Simulation summary

With r2SCAN on HSE06 geometries, we obtain for the (Li_Al–Ca_Al) defect complex in wurtzite aluminium nitride (P6₃mc, hexagonal) (charge 0, spin 1/2, about C1 symmetry, nucleus: N with 4 Al at 1.86 to 1.90 Å, 2.84 Å from the atom with the most spin) (remark: in a test radical the isotropic part was over 25% off the all-electron value) an isotropic part of the nitrogen-14 hyperfine tensor of 5.83 MHz and a ¹⁴N anisotropic hyperfine constant b (A∥ = a + 2b) of 1.60 MHz.

Calculations on a vanadium substitutional on Si in β-trisilicon tetranitride (charge -1, spin 1, about Cs symmetry, nucleus: N with 2 Si at 1.68 Å and 1 V at 1.88 Å, 1.88 Å from the atom with the most spin) with DD-PBE0 on HSE06 geometries yield an isotropic part of the nitrogen-14 hyperfine tensor of -4.15 MHz, a ¹⁴N anisotropic hyperfine constant b (A∥ = a + 2b) of 0.24 MHz, a ¹⁴N NQCC of 1.30 MHz and a ∫(ρ↑ − ρ↓) dV over the atom's Voronoi cell of 0.009 electrons.

With DD-PBE0 on HSE06 geometries, we obtain for the (Fᵢ–Zn_Ga) defect complex in wurtzite gallium mononitride (charge -1, spin 1/2, about Cs symmetry, nucleus: N with 3 Ga at 1.89 to 1.94 Å, with the most spin) an isotropic part of the nitrogen-14 hyperfine tensor of 30.0 MHz, a ¹⁴N anisotropic hyperfine constant b (A∥ = a + 2b) of 38.3 MHz, a ¹⁴N NQCC of 3.93 MHz and a ∫(ρ↑ − ρ↓) dV over the atom's Voronoi cell of 0.790 electrons.

Calculations on the (Mg_B–C_B) defect complex in zincblende boron nitride (charge -1, spin 1/2, about C1 symmetry, nucleus: N with 1 C at 1.40 Å, 2 B at 1.50 to 1.54 Å and 1 Mg at 1.84 Å, 1.4 Å from the atom with the most spin) with PBEsol on HSE06 geometries (remark: this charge is never the stable one) yield an isotropic part of the nitrogen-14 hyperfine tensor of -4.90 MHz, a ¹⁴N anisotropic hyperfine constant b (A∥ = a + 2b) of 1.05 MHz, a ¹⁴N NQCC of -4.19 MHz and a ∫(ρ↑ − ρ↓) dV over the atom's Voronoi cell of 0.019 electrons.

Calculations on the (N_Ge–C_Ge) defect complex in α-germanium (at the measured lattice, charge -2, spin 1/2, about C1 symmetry, nucleus: N with 1 C at 1.24 Å and 1 Ge at 1.86 Å, part of the defect, 4.2 Å from the atom with the most spin) with DD-PBE0 on HSE06 geometries (remark: probably depends on the cell's size) yield an isotropic part of the nitrogen-14 hyperfine tensor of 1.11 MHz, a ¹⁴N anisotropic hyperfine constant b (A∥ = a + 2b) of 0.02 MHz and a ∫(ρ↑ − ρ↓) dV over the atom's Voronoi cell of 0.001 electrons.

With PBEsol on HSE06 geometries, we obtain for the (Si_Hf–N_O) defect complex in ordered Hf₀.₅Zr₀.₅O₂ (Pc, monoclinic) (polar orthorhombic phase, Hf and Zr in alternate (001) planes, charge 0, spin 1/2, on the O site with 2 Hf and 1 Zr at a mean 2.11 Å, about C1 symmetry, nucleus: N with 1 Si at 1.83 Å, 1 Hf at 2.25 Å and 1 Zr at 2.32 Å, part of the defect and with the most spin) (remark: this charge is never the stable one) an isotropic part of the nitrogen-14 hyperfine tensor of 19.5 MHz, a ¹⁴N anisotropic hyperfine constant b (A∥ = a + 2b) of 34.5 MHz, a ¹⁴N NQCC of 4.46 MHz and a ∫(ρ↑ − ρ↓) dV over the atom's Voronoi cell of 0.763 electrons.

With r2SCAN on HSE06 geometries, we obtain for the (O_N–Al_Si) defect complex in disilicon dinitride oxide (Cmc2₁, orthorhombic) (charge +1, spin 1/2, about C1 symmetry, nucleus: N with 2 Si at 1.76 to 1.78 Å and 1 Al at 1.90 Å, with the most spin) (remark: in a test radical the isotropic part was over 25% off the all-electron value) an isotropic part of the nitrogen-14 hyperfine tensor of 35.5 MHz and a ¹⁴N anisotropic hyperfine constant b (A∥ = a + 2b) of 29.0 MHz.

With HSE06, we obtain for the (Hᵢ–N_O) defect complex in theta-aluminum(III) oxide (charge -1, spin 1/2, on the O site with 3 Al at a mean 1.83 Å, about Cs symmetry, nucleus: N with 1 H at 1.09 Å and 3 Al at 1.80 to 1.91 Å, part of the defect, 1.09 Å from the atom with the most spin) (remark: this charge is never the stable one) an isotropic part of the nitrogen-14 hyperfine tensor of 51.1 MHz, a ¹⁴N anisotropic hyperfine constant b (A∥ = a + 2b) of 6.46 MHz, a ¹⁴N NQCC of 1.70 MHz, a quadrupolar asymmetry parameter η_Q of 0.07, a ∫(ρ↑ − ρ↓) dV over the atom's Voronoi cell of 0.125 electrons and a PAW-sphere s spin population of the atom of 0.017 electrons.